DFT results

- Ba<sub>4</sub>O<sub>16</sub>Ta<sub>3</sub>Ti<sub>2</sub>Tl [P4/mmm, no. 123]: r²SCAN+rVV10 formation energy per atom -3.23 eV/atom
- ordered Hf<sub>1.5</sub>Ti<sub>0.5</sub>CN [R-3m, no. 166]: DFT-r2SCAN formation energy per atom -1.49 eV/atom
- CaSe [P6<sub>3</sub>/mmc, no. 194]: DFT-r2SCAN formation energy per atom -2.29 eV/atom [experiment: CaSe (Fm-3m): formation enthalpy = -88 kcal/mol (298 K)]
- BaK<sub>2</sub>O<sub>2</sub> [P-3m1, no. 164]: DFT (LDA) formation energy per atom -1.87 eV/atom
- Fe<sub>2</sub>Ga<sub>5</sub>NbNi<sub>8</sub> [P4/mmm, no. 123]: DFT-r2SCAN formation energy per atom -0.27 eV/atom
- GeNb<sub>2</sub>Te<sub>4</sub> [P2<sub>1</sub>/c, no. 14]: r²SCAN+rVV10 formation energy per atom -0.55 eV/atom
- CsTa12W14Sb4 [P4/mmm]: DFT-r2SCAN formation energy per atom -0.13 eV/atom
- O<sub>8</sub>Rb<sub>5</sub>Sc<sub>4</sub> [Cmmm, no. 65]: r²SCAN+rVV10 formation energy per atom -2.72 eV/atom